Compound  Case  Functional  Remark  Result
near-interface N vacancy in SiO₂/GaN(11̄00)  0.5 Å deep in GaN from interface 1, site coordinated by 3 Ga and 1 Si  HSE  one site in one model; includes a wider rearrangement of the stack; the carrier is trapped on other atoms nearby; this method missed its lab check  effective U for charge state +1 1.59 eV; effective U for charge state 0 0.06 eV; effective U for charge state -1 1.15 eV
near-interface H interstitial in Si₄O₅N₂/Si(001)  amorphous Si₄O₅N₂ layer, 0.0 Å away from interface 1, bonded to 1 silicon atom(s) when the charge is +1 and 1 when it is -1  HISS  one site in one model; includes a wider rearrangement of the stack; its rebonding leaves an atom further out short of a bond; not converged with the cell's size; the same calculation in HSE06 missed its lab check  effective U for charge state 0 0.37 eV
Si replacing C near the SiO₂/4H-SiC interfaces on both polar faces (model 3)  SiO₂ on C-face 4H-SiC(0001̄), interface 2, 5.8 Å deep in the 4H-SiC, site with 4 Si neighbours  HISS  one site in one model; the same calculation in HSE06 missed its lab check  effective U for charge state +1 0.69 eV
interstitial O near the interface of SiO2 on the polar faces of Al0.25Ga0.75N  0.3 Å into the amorphous SiO2 from interface 2, the N face, (000-1), of Al0.25Ga0.75N against SiO2, bonded to 1 Ga + 1 O + 1 Si at charge +2, bonded to 1 Ga + 1 Si at charge -2  HSE  one site in one model; the defect moves or rebonds away from this site; not converged with the cell's size; an unsure charge correction; its depth differs with its charge; this method missed its lab check  effective U for charge state -1 -2.13 eV
interstitial H near the interface of amorphous La2O3 on amorphous HfO2  0.1 Å into the amorphous La2O3 from interface 1, bonded to 1 O at charge +1, bonded to 1 Hf + 2 La at charge -1  HSE  one site in one model; the H stays a proton, with its electrons on the stack's own atoms; this method missed its lab check  effective U for charge state 0 -2.18 eV
O vacancy near the interface of Hf₀.₅Zr₀.₅O₂/SiO₂ on the Si(001) substrate  2.2 Å into amorphous SiO₂ from interface 4, the lower (001) face of Si against SiO₂, site bonded to 2 Si  TASK  one site in one model; a nearby site is lower; a lower state of another sort isn't counted; the same calculation in HSE06 missed its lab check  effective U for charge state +1 0.16 eV
an O vacancy near the interface of monoclinic ZrO2(001) on amorphous SiO2  2.6 Å into the monoclinic ZrO2 from interface 2, at a site bonded to 4 Zr  r²SCAN  one site in one model; the same calculation in HSE06 missed its lab check  effective U for charge state +1 0.21 eV
Si vacancy near the Al₂O₃/Si(001) interface  0.4 Å into the Si from interface 2, the lower (001) face of Si against Al2O3, at a site bonded to 2 O + 2 Si  HISS  one site in one model; includes a wider rearrangement of the stack; not converged with the cell's size; the same calculation in HSE06 missed its lab check  effective U for charge state -1 0.54 eV
hydrogen interstitial close to the amorphous HfO₂/amorphous Al₂O₃ interface  depth of 1.1 Å in amorphous Al₂O₃ from interface 1, 1 O neighbor(s) in charge state +1, 1 Al and 1 Hf neighbor(s) in charge state -1  r²SCAN  one site in one model; its depth differs with its charge; the same calculation in HSE06 missed its lab check  effective U for charge state 0 -2.97 eV
O interstitial near the Al₂O₃/4H-SiC(0001) interface  0.4 Å into the amorphous Al2O3 from interface 2, the C face, (000-1), of 4H-SiC against Al2O3, bonded to 1 C + 2 Si at charge +2, bonded to 1 Al + 1 C at charge -2  HSE  one site in one model; its depth differs with its charge; this method missed its lab check  effective U for charge state +1 -1.27 eV
N on O's site near the interface of amorphous Al2O3 on amorphous InGaZn4O7  2.2 Å into the amorphous InGaZn4O7 from interface 1, at a site bonded to 4 Zn  TASK  one site in one model; includes a wider rearrangement of the stack; not converged with the cell's size; the same calculation in HSE06 missed its lab check  effective U for charge state +4 -0.61 eV; effective U for charge state +3 1.15 eV; effective U for charge state +2 -0.65 eV; effective U for charge state +1 -0.09 eV
Sn on Ga's site near the interface of amorphous HfO2 on amorphous InGa3Zn2O8  0.4 Å into the amorphous InGa3Zn2O8 from interface 2, at a site bonded to 4 O  HISS  one site in one model; not converged with the cell's size; the same calculation in HSE06 missed its lab check  effective U for charge state 0 -0.57 eV
Zn on Hf's site near the interface of amorphous HfO2 on amorphous InGaZn4O7  1.1 Å into the amorphous HfO2 from interface 2, at a site bonded to 6 O  HISS  one site in one model; involves a charge at which the stack's own anions bond to each other; not converged with the cell's size; the same calculation in HSE06 missed its lab check  effective U for charge state -1 -0.31 eV
interstitial O near the interface of SiO2 on Si3N4  1.5 Å into the amorphous Si3N4 from interface 2, bonded to 3 Si at charge +2, bonded to 2 Si at charge -2  r²SCAN  one site in one model; includes a wider rearrangement of the stack; the defect moves or rebonds away from this site; the same calculation in HSE06 missed its lab check  effective U for charge state +1 0.33 eV
V_N near the interfaces of Si₃N₄ on polar-terminated GaN  interface 1: Ga-polar GaN(0001) against Si₃N₄, site 1.4 Å into GaN with 4 Ga neighbours  HSE  one site in one model; a lower state of another sort isn't counted; this method missed its lab check  effective U for charge state 0 0.18 eV